We ran r2SCAN+rVV10 on BaAg2GeS4 (I222) and found that its net magnetization is 0.00 μB per atom. We ran r2SCAN+rVV10 on Cu3VTe2S2 (Cmm2) and found that its net magnetization is 0.00 μB per atom. When Zr4GeSi3 (P21/m) is calculated with DFT (r2SCAN), the net magnetization is 0.00 μB per atom. When Co2FeAl (Fm-3m) is calculated with DFT (r2SCAN), the net magnetization is 1.25 μB per atom. In experiments on it, the saturation moment per atom is 1.24 μB (bulk). When Mg2TeI2 (R-3m) is calculated with HSE06+D3, the net magnetization is 0.00 μB per atom. We ran r2SCAN+rVV10 on Nd2GaSe (Cmcm) (remark: 4f moments left out) and found that its net magnetization is 0.00 μB per atom. We ran DFT (r2SCAN) on Os2AuBe3 (P4/mmm) and found that its net magnetization is 0.00 μB per atom. When Fe2TiO5 (Cmc21) is calculated with DFT (r2SCAN), the net magnetization is 0.00 μB per atom. When RbBaMnO4 (Pnma) is calculated with r2SCAN+U (remark: the magnetic order is undecided), the net magnetization is 0.29 μB per atom. We ran r2SCAN+U on Cr5(PO4)4 (P-1) (remark: the magnetic order is undecided) and found that its net magnetization is 0.16 μB per atom. We ran DFT (r2SCAN) on M-ErTaO4 (remark: 4f moments left out) and found that its net magnetization is 0.00 μB per atom. When SrZn5 (Pnma) is calculated with DFT (r2SCAN), the net magnetization is 0.00 μB per atom. When Mg2GeSiN4 (Pmn21) is calculated with DFT (r2SCAN), the net magnetization is 0.00 μB per atom. We ran DFT-PBEsol on Y5Al2O2 (Imma) and found that its net magnetization is 0.00 μB per atom. We ran r2SCAN+rVV10 on Zr3AsTe3 (P21/m) and found that its net magnetization is 0.00 μB per atom. When Gd2HgO4 (P-3m1) is calculated with DFT (r2SCAN), the net magnetization is 0.00 μB per atom. When Cu2GeTeS2 (Cc) is calculated with r2SCAN+rVV10, the net magnetization is 0.00 μB per atom. When Mg2TaAlB8 (P6/mmm) is calculated with DFT (r2SCAN), the net magnetization is 0.00 μB per atom. When LaNi2Al3 (P6/mmm) is calculated with DFT (r2SCAN), the net magnetization is 0.00 μB per atom. When Co4Ga3Ge (Im-3m) is calculated with DFT (r2SCAN) (remark: the magnetic order is undecided), the net magnetization is 0.00 μB per atom. We ran hybrid DFT (HSE06) on PrPdH4 (Cmcm) (remark: 4f moments left out) and found that its net magnetization is 0.00 μB per atom. We ran DFT (r2SCAN) on HfZr7 (Immm) and found that its net magnetization is 0.00 μB per atom. When CuGaBr4 (P-42c) is calculated with r2SCAN+rVV10, the net magnetization is 0.00 μB per atom. We ran DFT (r2SCAN) on Sr3Pt4As4 (Pmmm) and found that its net magnetization is 0.00 μB per atom. When Sr6CdHf(BO3)6 (R-3) is calculated with r2SCANh, the net magnetization is 0.00 μB per atom. When Ce2FeRu3 (R-3m) is calculated with DFT (r2SCAN), the net magnetization is 0.00 μB per atom. We ran DFT (r2SCAN) on WMoB2 (Amm2) and found that its net magnetization is 0.00 μB per atom. We ran r2SCAN+rVV10 on Si2BP (I-42d) and found that its net magnetization is 0.00 μB per atom. We ran DFT (r2SCAN) on Ca2Nb2O7 (C2/m) and found that its net magnetization is 0.00 μB per atom. We ran DFT (r2SCAN) on Dy3MgIn (Cmcm) (remark: 4f moments left out; the magnetic order is undecided) and found that its net magnetization is 0.00 μB per atom. When Ba2AsCl (R-3m) is calculated with HSEsol, the net magnetization is 0.00 μB per atom. When Sm5Zn (Cmcm) is calculated with DFT (r2SCAN) (remark: 4f moments left out), the net magnetization is 0.00 μB per atom.